Computed values

r2SCAN+U gives the (01-12) surface plane of delafossite cuprous ferrite in No. 166 (O termination above CuFe) an isotropic surface stress f (tensile positive) of 0.9 N/m.

r²SCAN predicts that the (010) surface plane of eta-AuSn4 in No. 68 (2 Sn termination above Au) has an isotropic surface stress f (tensile positive) of -0.9 N/m.

r²SCAN predicts that the (010) surface of Ba2RhPdIn6 in Immm (ending in 2 In over Ba2RhPdIn2) has an isotropic surface stress f (tensile positive) of 0.9 N/m.

r²SCAN gives the (131) surface plane of orthorhombic Ni5Si in No. 65 (Ni5Si termination above Ni5Si) an isotropic surface stress f (tensile positive) of 2.9 N/m.

r2SCAN+rVV10 gives the (001) surface plane of tetragonal In2BiAs in No. 122 (a half layer of In termination above BiAs) an isotropic surface stress f (tensile positive) of 0.6 N/m.

r2SCAN+rVV10 gives the (10-14) surface plane of rhombohedral TlTmSe2 in No. 166 (Se termination above TlTm) (remark: 4f levels left out) an isotropic surface stress f (tensile positive) of 0.5 N/m.

r2SCAN+rVV10 gives the (11-20) surface plane of rhombohedral ordered CdTe0.5Se0.5 in No. 160 (Cd2TeSe termination above Cd2TeSe) an isotropic surface stress f (tensile positive) of 0.4 N/m.

r²SCAN gives the (010) surface plane of triclinic Ag2Mo2O7 (silver dimolybdate) in No. 2 (2 O termination above O) an isotropic surface stress f (tensile positive) of 1.9 N/m.

r²SCAN gives the (101) surface plane of tetragonal CoSn2 (cobalt distannide) in No. 140 (Sn termination above Co) an isotropic surface stress f (tensile positive) of 1.6 N/m.

r²SCAN gives the (001) surface of Sc6InS4 in Cmcm (ending in half a plane of Sc over S) an isotropic surface stress f (tensile positive) of 0.4 N/m.

r²SCAN gives the (100) surface plane of orthorhombic Ba2Ge in No. 62 (Ba termination above Ba and 2 Ge) (remark: The ionisation energy lies outside the usual range, so it may be wrong) an isotropic surface stress f (tensile positive) of 1.1 N/m.

r²SCAN predicts that the (112) surface plane of tetragonal La2MoO6 in No. 142 (O termination above 2 La) has an isotropic surface stress f (tensile positive) of 0.0 N/m.

r2SCAN+U gives the (11-20) surface plane of trigonal MgZnCoF6 in No. 163 (3 F termination above MgZnCo) an isotropic surface stress f (tensile positive) of 1.0 N/m.

r²SCAN gives the (111) surface plane of cubic Y6Al2O in No. 225 (a half layer of O termination above Y3Al) an isotropic surface stress f (tensile positive) of 0.2 N/m.

r²SCAN gives the (02-21) surface plane of rhombohedral Ir3Se8 in No. 148 (3 Se termination above Se) an isotropic surface stress f (tensile positive) of 2.0 N/m.

r2SCAN+rVV10 gives the (102) surface of MgCdTe2 in I-42d (ending in MgCdTe2 over MgCdTe2) an isotropic surface stress f (tensile positive) of 0.2 N/m.

r²SCAN gives the (111) surface plane of D03 LaMg3 (a half layer of Mg termination above Mg and La) an isotropic surface stress f (tensile positive) of 0.2 N/m.

r²SCAN gives the (0001) surface of CaIr3Si7 in R-3c (ending in half a plane of Ca over 3 Si) an isotropic surface stress f (tensile positive) of 1.2 N/m.

r²SCAN predicts that the (100) surface plane of tetragonal BiCuOTe (bismuth copper oxytelluride) in No. 129 (BiCuOTe termination above BiCuOTe) has an isotropic surface stress f (tensile positive) of 0.1 N/m.

r²SCAN predicts that the (130) surface plane of orthorhombic Sc7GeS5 in No. 63 (ScGe termination above 2 Sc and 2 S) has an isotropic surface stress f (tensile positive) of 1.5 N/m.

r²SCAN gives the (01-12) surface plane of β-sodium azide (N termination above NaN) an isotropic surface stress f (tensile positive) of -0.4 N/m.

r²SCAN predicts that the (20-1) surface of Sr2Ru2Ge2N in C2/m (ending in Ge over Ru) has an isotropic surface stress f (tensile positive) of 0.6 N/m.

r²SCAN gives the (010) surface plane of orthorhombic K3Pt2O4 in No. 63 (K termination above 2 K) an isotropic surface stress f (tensile positive) of 0.3 N/m.

r²SCAN gives the (001) surface of ScIrGe in Pnma (ending in Sc over Ge) an isotropic surface stress f (tensile positive) of 1.4 N/m.

r2SCAN+rVV10 predicts that the (111) surface plane of triclinic CuC2S2O6F6 (copper(II) triflate) in No. 2 (CS termination above OF) has an isotropic surface stress f (tensile positive) of 0.4 N/m.

r2SCAN+rVV10 gives the (105) surface plane of orthorhombic La5AuSe4 in No. 71 (La5AuSe4 termination above La5AuSe4) an isotropic surface stress f (tensile positive) of 1.2 N/m.

r²SCAN gives the (111) surface of Cu2ZrIn in Fm-3m (ending in half a plane of In over Cu) an isotropic surface stress f (tensile positive) of 1.8 N/m.

r²SCAN gives the (011) surface plane of orthorhombic ErRh3Si2 in No. 74 (a half layer of Rh termination above Er) an isotropic surface stress f (tensile positive) of 1.2 N/m.

r2SCAN+rVV10 gives the (001) surface plane of tetragonal ordered Mg0.75Cd0.25Te in No. 115 (a half layer of Cd termination above Te) an isotropic surface stress f (tensile positive) of 0.0 N/m.

r²SCAN gives the (0001) surface plane of hexagonal KAs4O6(N3) in No. 191 (a half layer of K termination above 3 O) an isotropic surface stress f (tensile positive) of -0.5 N/m.

r²SCAN predicts that the (001) surface plane of tetragonal BaCu2As2 in No. 139 (a half layer of Ba termination above As) has an isotropic surface stress f (tensile positive) of 0.7 N/m.

r²SCAN predicts that the (11-20) surface plane of trigonal MgInAlF6 in No. 149 (F termination above F and F) has an isotropic surface stress f (tensile positive) of 0.2 N/m.